Simulation summary

Al7 B1 N8 (P3m1, No. 156) by DD-RSH-CAM -> calculated band-gap energy 6.1 eV
Sc8Tc4Cu3Au (Pm-3m) by r2SCAN -> G 55 GPa, E-modulus 144 GPa
Bi13 O20 (P23, No. 195) by r2SCAN -> calculated band-gap energy 0.8 eV
CH3NH3Na2InSi(BF4)2F6 (R3m, No. 160), gap: G0W0 by the Bethe-Salpeter equation (on r2SCAN's bands, from G0W0's gap) -> calculated E_opt (lowest bright exciton, QP gap from G0W0) 6.98 eV